Computed values

Within r2SCAN+rVV10, a surface Ru atom (bonded to H and 9 Ru, and to As of the adsorbate; 0.1 Å above the adsorbate-free surface's top heavy atom; one of 3 alike) beside reacted AsH3 (split into As (on Ru) and 3 × H (on Ru)) on clean Ru(0001) (surface concentration Γ = 0.99 nm⁻²) (remark: other products may be lower) is found to have a Ru–H bond length of 1.83 Å, a shortest Ru–Ru bond of 2.61 Å, a length of the longest ruthenium–ruthenium bond of 2.81 Å and a Ru(surface)-As(adsorbate) bond distance of 2.42 Å. A surface Ru atom (bonded to H, 6 Al and 4 Ru, and to P of the adsorbate; 0.1 Å above the adsorbate-free surface's top heavy atom; one of 2 alike) beside reacted PH3 (split into HP (on Ru) and 2 × H (on Ru)) on bare RuAl(110) (coverage 1.00 per nm²) was studied in r2SCAN+rVV10 (remark: other products may be lower), where its Ru–H bond length equals 1.77 Å, its minimum Ru–Al bond length equals 2.59 Å, its longest Ru-Al bond distance equals 2.70 Å, its shortest Ru–Ru bond equals 2.99 Å, its length of the longest ruthenium–ruthenium bond equals 3.07 Å and its Ru(surface)-P(adsorbate) bond distance equals 2.20 Å.